Simulation summary

monoclinic HfO2(001) film on an amorphous SiO2 substrate, added Y atom (bonded to 7 O at 2.06 to 2.74 Å; 1.0 Å into the monoclinic HfO2 from the interface) at Y on Hf's site (charge +1; 1.0 Å into the monoclinic HfO2 from the interface) in a stack by r2SCAN ΔSCF on HSE06 geometries (remark: atoms' shifts narrowly missed their lab check; one small model of the interface; not converged with the cell's size) => difference of the Y 3d binding energy from that of gaseous YF3 (the solid's counted from the valence band maximum of monoclinic HfO2, and the gas's from the vacuum level) -10.40 eV